1. reaction RuCp(CO)* → Ru(CO)* + (Cp)* on Ru(10-11): r2SCAN+rVV10//rev-vdW-DF2 (remark: this method puts whole depositions too far uphill) reaction energy (each species adsorbed separately) -0.17 eV
2. Pca2₁ ZrO2 with 12.5% Fe on cation sites, compensated by vacancies on 3.12% of O sites, σ = 0, one Zr28Fe4O62 SQS supercell, coherent polarization reversal with polar/spacer layer exchange: r²SCAN (remark: not checked against measurements) switching barrier 58.4 meV per formula unit, energy of the reversed state relative to the start, with the dopants left in place 48.5 meV per formula unit, spontaneous polarization (half the charge switched along c) 40.5 μC/cm²
3. cubic gallium arsenide, As monovacancy next to a N-on-As substitution (VAs–NAs), charge +1, atom: N with 4 Ga at 1.97 to 2.11 Å, part of the defect: PBEsol ΔSCF on r2SCAN geometries (remark: such values missed their lab check; one k-point can split like atoms by about 0.3 eV) core-level N 1s binding-energy shift (relative to N on As's site at charge 0) 0.31 eV
4. gas-phase reaction [AlMe2(OtBu)]2 → 2 AlMe2(OtBu): a collision-limit estimate on CCSD(T)//PBE0-D3(BJ) (remark: not checked against measurements) log10 of an upper bound on the high-pressure rate constant in s⁻¹ (200 °C) -6.8, log10 of an upper bound on the high-pressure rate constant in s⁻¹ (300 °C) -1.9, log10 of an upper bound on the high-pressure rate constant in s⁻¹ (400 °C) 1.5
5. otherwise bare GaSb(110), reaction CH3* → CH3(g) (desorption of a radical) at a surface Ga atom, an adjacent Sb free of adsorbates, cell area 1.58 nm²: r2SCAN+rVV10 length of the Ga-C bond before it breaks 1.98 Å
6. wurtzite ZnO with Li on 25% of the cation sites and Sc on 25% of the cation sites, stress-free, one quasi-random Zn24Li12Sc12O48 cell, single domain: r2SCAN+rVV10 (remark: not checked against measurements) elastic constant C11 151 GPa, elastic constant C12 105 GPa, elastic constant C13 103 GPa, elastic constant C33 86 GPa, elastic constant C44 56 GPa
7. Al-for-Hf substitution in a monoclinic HfO2(001) stack with Ti3AlC(001) electrodes on both sides, site 2.8 Å from the electrode's outer plane (interface 1), 6 O neighbours, 7.5×10¹³ /cm²: r²SCAN (remark: one site in one model; far spins add noise; not checked against measurements) formation energy at the electrode's Fermi level (against fcc Al and hcp Hf) 0.85 eV
8. β-Si3N4(0001) with 6.0 NH2/nm² and 6.0 NH/nm², band of the antisymmetric N-H stretch of weakly hydrogen-bonded NH2 bonded to Si (2 modes per cell) at the reacting site before the step N-H* + SiMe2(NMe2)2 → N-SiMe2(NMe2)* + HNMe2, simulation cell of 1.5 nm²: r2SCAN+rVV10 (remark: not checked against measurements) infrared intensity (per cell, field normal to the surface) 7.2 km/mol
9. monoclinic ZrO2 (P21/c), vacancy of Zr, charge -3, spin 1/2, about C1 symmetry, nucleus: O with 4 Zr at 2.18 to 2.30 Å and 1 O at 2.20 Å, 2.2 Å from the atom with the most spin: r2SCAN on HSE06 geometries (remark: this charge is never the stable one; in a test radical the isotropic part was over 25% off the all-electron value) isotropic ¹⁷O hyperfine coupling a -65.3 MHz, axial ¹⁷O hyperfine coupling b (A∥ = a + 2b) -35.6 MHz
10. alpha-germanium, substitutional Pd dopant (PdGe): r²SCAN (remark: the spin is unsure) unpaired electrons (charge 0) 0.0, unpaired electrons (charge -1) 1, unpaired electrons (charge -2) 0.0, local moment on the Pd atom (charge -1, in its PAW sphere) 0.20 μB
11. a-InGaZnO (In:Ga:Zn = 10:1:1), Ga atom (with a share of the trapped electrons; neighbours O at 1.84, 1.89 and 1.92 Å; nearest metal In at 2.57 Å; 2.71 Å from the defect) at interstitial H (charge -1; as a hydroxyl; nearest metals In at 2.6 Å, Ga at 2.7 Å, In at 2.7 Å, In at 3.1 Å and Zn at 3.2 Å): r²SCAN (remark: a learned potential made the glass; metals trap two of the electrons, and in HSE06 such forms are almost never as stable as charge +1; includes a lasting rearrangement of the glass) gain of s electrons in the atom's sphere (relative to the same atom without the defect) 0.08
12. a-InGaZnO (In:Ga:Zn = 2:1:1), In atom (neighbours O at 2.10, 2.14, 2.17, 2.25, 2.25 and 2.33 Å; nearest metal Ga at 3.07 Å; 4.38 Å from the defect) at an O vacancy (charge +1; the missing O was bonded to 3 In and 1 Zn; nearest metals In at 1.4 Å, In at 2.5 Å, In at 2.6 Å, Zn at 2.6 Å and Zn at 3.6 Å): HSE06 on r2SCAN geometries (remark: a learned potential made the glass; it may ionize in a larger cell; this form is never the stable one in HSE06) net s spin on the atom (in its PAW sphere) 0.007 electrons, net p spin on the atom (in its PAW sphere) 0.002 electrons, net d spin on the atom (in its PAW sphere) 0.000 electrons